First-principles data

crystal, system, method, mean Zn-Cl bond length [Å], mean Zn-I bond length [Å], mean Zn-N bond length [Å], shortest intermolecular Cl-H contact [Å], shortest intermolecular H-H contact [Å], shortest intermolecular C-H contact [Å]
solid Zn(tmeda)ICl, "molecular crystal, space group C2/c, 4 formula units per primitive cell", rev-vdW-DF2, 2.240, 2.558, 2.116, 2.63, 2.15, 2.74